Simulation summary

We ran PBEsol on a (0001) film of Cr3N2 (about 7 Å thick, with O for the outermost N) and found that its D(E) averaged from about 0.2 eV below to about 0.2 eV above E_F is 1.013 states/eV per atom.

We ran HSE12 on a (110) slab of BiAuCa₂ (Fm-3m, no. 225) (slab thickness = 7.9 Å) and found that its calculated electronic band gap is 0.0 eV.

When a film with its surfaces parallel to the (100) planes of ScGeO (thickness: approx. 7 Å, indexing: ordered cell, substitution: Lu for outermost Sc) is calculated with HSE06, the D(E) averaged from about 0.2 eV below to about 0.2 eV above E_F is 0.306 states/eV per atom.

We ran PBEsol on a (11-20) slab of MoWSi₂C₄ (P3m1, no. 156) (slab thickness = 7.7 Å) and found that its γ_surf is 2.3 J/m2.